Computed values

r2SCAN meta-GGA gives willemite-II trisilicon tetranitride an energy relative to the P63/m structure of 99.77 meV/atom.